collision-limit rate theory on r2SCAN-D4//ωB97X-D3(BJ) gives the vapor-phase ligand metathesis of NiCl2 with AlH3 giving NiHCl and AlH2Cl (remark: not checked against measurements; no saddle was found, and the real rate may be far lower; the pair may be trapped as a complex) a log10 of the upper-bound bimolecular rate constant in cm³/(molecule·s) at 100 °C (high-pressure limit) of -9.4, a log10 of the upper-bound bimolecular rate constant in cm³/(molecule·s) at 200 °C (high-pressure limit) of -9.3, a log10 of the upper-bound bimolecular rate constant in cm³/(molecule·s) at 300 °C (high-pressure limit) of -9.3 and a log10 of the upper-bound bimolecular rate constant in cm³/(molecule·s) at 400 °C (high-pressure limit) of -9.2.

HSE06 gives interstitial H near the Si(110)/SiO2 interface (0.0 Å deep in the Si from interface 2, bonds to 1 O at charge +1 vs. 1 Si at charge -1) (remark: one site in one model; a metastable level; this method missed its lab check) an ε(0/-1) − E_VBM, Si of 0.56 eV, a separation of the Si conduction-band bottom from the 0/-1 charge-state transition level, E_CBM − ε of 0.56 eV, a defect level (0/-1) above E_V of a-SiO2 of 4.16 eV and a depth of the (0/-1) defect level below the conduction band edge of amorphous SiO2 of 3.31 eV.

rev-vdW-DF2 predicts that Al in place of one Si atom 2.5 Å below the Ni/Si-terminated NiSi(111) surface (axes b < a < c) has a vertical offset of Al above the highest atoms of the clean substrate of -2.37 Å, an off-site displacement of Al of 0.12 Å, a shortest d(Al–Ni) of 2.32 Å, a shortest d(Al–Si) of 2.68 Å, a Bader charge on Al of 1.77 e and a maximum host-atom displacement of 0.21 Å.

PBEsol ΔSCF on r2SCAN+rVV10 geometries predicts that a C atom (in C13H17Hf; bonded to 3 H and C; one of 2 alike) of the adsorbed product of the step O-H* + Hf(MeCp)2Me(OMe) → O-Hf(MeCp)2Me* + MeOH on SiO2(101) (α-cristobalite, single SiOH: 4.9 nm⁻²) (θ = 0.61 nm⁻²) (remark: not checked against measurements; the product may have lower forms) has a core-level C 1s binding-energy shift (relative to C bonded to 3 H and C in gaseous Hf(MeCp)2Me(OMe)) of -0.33 eV.

r2SCAN-D4//ωB97X-D3(BJ) predicts that the gas-phase dissociation i-C3F7I → CF3CFICF2 + F (parent molecule: heptafluoro-2-iodopropane) (remark: not checked against measurements) has a ΔE_diss(0 K) of 4.97 eV.

rev-vdW-DF2 predicts that F in place of one Ni atom 4.4 Å below the Ni-terminated δ-Ni2Si(100) surface (axes b < a < c) has a vertical offset of F above the highest atoms of the clean substrate of -4.06 Å, an off-site displacement of F of 0.62 Å, a shortest d(F–Si) of 1.80 Å, a Bader charge on F of -0.89 e and a maximum host-atom displacement of 0.27 Å.

r2SCAN+rVV10 predicts that o-HfO2 (Pca2₁, polar) ((011) film, biaxial in-plane strain of -3%) has a unit-cell volume per cation site of 32.04 Å^3, an average polar distortion amplitude per anion, measured from the fluorite positions of 0.302 Å and a mean in-plane stress (tensile positive) of -12.9 GPa.

LC-ωPBE + transition-state theory with a kT/h prefactor predicts that a Ge DB backed by three Ge atoms near the Ge(001)/GeO2 interface (0.9 Å into the Ge from interface 1, total charge 0, reaction: Ge• + HF → Ge-F + H) (remark: one path at one site in one model; a route with other bond changes is lower; more than one step, with one saddle converged; not checked against measurements) has an order of magnitude, log10(k/s⁻¹), of the forward rate with zero-point vibrational energy correction at 125 °C of -4.5 and an order of magnitude, log10(k/s⁻¹), of the forward rate with zero-point vibrational energy correction at 400 °C of 2.8.

r²SCAN gives an O vacancy holding one H in amorphous InGaZnO4 (cooled at 270 K/ps) (charge 0, with H bonded to Zn at 1.63 Å, Zn at 1.68 Å, and 2.56 Å from the nearest O) (remark: a learned potential made the glass) a Bader charge of H of -0.44 e.

ωB97M-V//r2SCAN+rVV10 gives Mo(CO)6 adsorbed on a full inhibitor layer of HCOOH (bound by HCOOH + OH* → CHO2* + H2O; 4.5 per nm²), less one molecule per cell, on OH-terminated amorphous Al2O3 (7.2 OH nm⁻²) (lateral cell area: 1.11 nm²) (remark: not checked against measurements; one patch of a glass that a learned potential made; the slab has a lower form) an energy of molecular adsorption, with negative values meaning bound of -0.75 eV.

r2SCAN+rVV10 gives CH4/H:4H-SiC(0001), with each top-layer Si bonded to a single H (adsorbed without dissociation, 1.02/nm²) (remark: not checked against measurements) an adsorption energy (negative if bound) of -0.09 eV.

r2SCAN+rVV10 gives a freestanding Hf0.5Zr0.5O2 membrane with (011) faces and 8 cation layers, derived from the monoclinic P21/c polymorph (Hf planes alternating with Zr planes, H2O coverage: 4 per 38 Å² cell on each face) (remark: not checked against measurements; some molecules are loosely bound and turn easily; sensitive to the arrangement of H; the k-mesh can miss a band edge) an electron affinity (EA) from the bulk conduction band minimum, higher-vacuum-level face of 1.04 eV and an electron affinity χ of the lower-E_vac face, referenced to the bulk conduction band minimum of 0.99 eV.

LDA gives Yb-substituted Pbca Hf0.5Zr0.5O2 (antipolar orthorhombic), Yb/(all cations) = 6.25%, compensating O vacancy site fraction = 1.56% (stress-free, Hf15Zr15Yb2O63 SQS supercell, one configuration) (remark: not checked against measurements) a ΔE relative to the polar Pca2_1 phase of -12.5 meV per formula unit.

RPBE//rev-vdW-DF2 predicts that O2 on the Mo/Si-terminated (110) surface of tetragonal MoSi2 (remark: the same calculation in rev-vdW-DF2 missed its lab check on binding energies; some starts fell apart, so it may be short-lived) has a harmonic free energy of adsorption at 10 Pa and 200 °C of -0.86 eV, a harmonic free energy of adsorption at 10 Pa and 300 °C of -0.61 eV and a harmonic free energy of adsorption at 10 Pa and 400 °C of -0.36 eV.

ωB97X-D3(BJ) gives gaseous Hf(NH2)2(NMe2)2 (name: diamidobis(dimethylamido)hafnium) a Hirshfeld atomic charge of Hf of 0.73 e, a Hirshfeld charge on each NH2 ligand of -0.20 e, a q_min (Hirshfeld, one NMe2 ligand) of -0.16 e and a highest Hirshfeld charge on an NMe2 ligand of -0.15 e.

rev-vdW-DF2//r2SCAN+rVV10 predicts that phenol adsorbed on Si(100)-(2×1), with one OH and one H on each dimer, and every OH on the same side of the row (coverage 0.85 per nm², intact) (remark: not checked against measurements) has an adsorption energy (negative if bound) of -0.80 eV.

r2SCAN ΔSCF on r2SCAN+rVV10 geometries gives a C atom (bonded to H and 2 C; C-C 1.38 to 1.41 Å; the higher in binding energy of 2 such) of gaseous benzotriazole (free molecule) a C 1s XPS binding energy on the vacuum scale with single-line experimental calibration of 290.62 eV, a C 1s chemical shift referenced to the carbon atom bonded to 4 H in the free CH4 molecule of -0.22 eV, an initial-state part of BE(C 1s) − BE(1s of C bonded to 4 H in CH4 gas) of 1.25 eV and a final-state contribution to the C 1s core-level shift relative to C bonded to 4 H in gas-phase CH4 of -1.47 eV.

PBE0-D3(BJ) gives the gas-phase reaction BCl3(C2H4) → BCl3 + C2H4 (remark: a ligand is only loosely held) a reactant B-C distance to the leaving group of 3.428 Å, a total Wiberg-Mayer bond order to the leaving ligand of 0.00, a Bader fragment charge of the leaving ligand before dissociation of 0.01 e and a D_e (frozen fragment geometries) of 13 kJ mol⁻¹.

harmonic transition-state theory on optB88-vdW//rev-vdW-DF2 predicts that the elementary step RuOF* → RuO* + F* on O-covered Ru(0001) with 7.9 preadsorbed O atoms per nm² (simulation cell of 1.02 nm² in the surface plane) (remark: the same calculation in rev-vdW-DF2 missed its lab check on clean surfaces' barriers; the barrier may be too high, as the path starts above the reactants' lowest state) has a lg(k_fwd/s⁻¹) at 200 °C of 0.0, a lg(k_fwd/s⁻¹) at 300 °C of 2.3, a lg(k_fwd/s⁻¹) at 400 °C of 3.9 and a lg(k_rev/s⁻¹) at 300 °C, site-normalised, unit coverages of 10.2.

r2SCAN+rVV10 predicts that Se-site Pd in free-standing 2H-WSe2 single layer (remark: such values missed their lab check) has a charge-state transition level (0/−1) referenced to the VBM of 1.79 eV, a charge-state transition level (0/−1) under the CBM of -0.09 eV and a (0/-1) charge transition level relative to the vacuum level of -3.56 eV.

LAK + defect scattering theory gives a Pt antisite on the Si site in Pt2Si (space group I4/mmm) (remark: not checked against measurements; spin-orbit coupling would change it) a Δρ_0,avg/c in the dilute limit of 22.0 μΩ cm per at.%.

DD-PBE0 on r2SCAN+rVV10 geometries predicts that rutile TiO2 with 1 Dy for Ti and 1 F for O in 8 formula units (lowest arrangement found, stress-free, space group Cm) (remark: not checked against measurements; 4f levels left out) has a computed E_g of 3.6 eV.

DD-PBE0 + transition-state theory with r2SCAN prefactors predicts that V_O defect in amorphous In-Ga-Zn oxide, In/Ga/Zn = 3/1/2 (structure 7, 168 atoms per cell) (remark: a learned potential made the glass; not checked against measurements) has a log10 of the defect diffusion coefficient in cm²/s for charge state +2 at 100 °C of -23.8, a log10 of the defect diffusion coefficient in cm²/s for charge state +2 at 200 °C of -19.0, a log10 of the defect diffusion coefficient in cm²/s for charge state +2 at 300 °C of -15.9 and a log10 of the defect diffusion coefficient in cm²/s for charge state +2 at 400 °C of -13.8.

binary-encounter-Bethe (BEB) theory on Hartree-Fock orbitals with an ωB97M-V threshold gives gaseous TiCl(OH)3 (name: chlorotrihydroxotitanium) (remark: not checked against measurements; Hartree-Fock's electronic state may differ from DFT's) a total ionisation cross section σ_ion for 100 eV electrons of 11.3 Å², a total ionisation cross section σ_ion for 200 eV electrons of 9.45 Å², a total ionisation cross section σ_ion for 500 eV electrons of 5.81 Å² and a total ionisation cross section σ_ion for 1000 eV electrons of 3.59 Å².